First-principles data

[r2SCAN] geikielite (MgTiO₃): r2SCAN-calculated ε_inf = 4.38
[r2SCAN] Ba₂P₂O₇ (Pnma): r2SCAN-calculated ε_inf = 2.61
[r2SCAN] BaZrTeO₆ (P312): r2SCAN-calculated ε_inf = 3.38
[r2SCAN] PdAu2TiO6 (C2/m): r2SCAN-calculated ε_inf = 6.81
[r2SCAN] lucabindiite (KAs₄O₆Cl): r2SCAN-calculated ε_inf = 3.55
[r2SCAN] matlockite-type SrBrF: r2SCAN-calculated ε_inf = 3.03
[r2SCAN] brucite Mg(OH)2 (P-3m1): r2SCAN-calculated ε_inf = 2.51 [experimental value: electronic permittivity = 2.5 (brucite, single crystal, along c, square of measured refractive index)]
[r2SCAN] KBrCl2 (Pnma): r2SCAN-calculated ε_inf = 3.34
[r2SCAN] RbPbBr₃ (Pnma): r2SCAN-calculated ε_inf = 3.98
[r2SCAN] alpha-Zn₂V₂O₇ (C2/c): r2SCAN-calculated ε_inf = 4.15
[r2SCAN] PbMgI₄ (P2/m): r2SCAN-calculated ε_inf = 4.83
[r2SCAN] Li₂HfO₃ (C2/c): r2SCAN-calculated ε_inf = 3.72